Compound, Symmetry, Functional, Absolute local spin moment on U including SOC [μ_B], net μ_spin (SOC) [μB per formula unit]
cubic UFe₂Zn₂₀, "Fd3̄m, #227", DFT-r2SCAN, 2.20, 0.96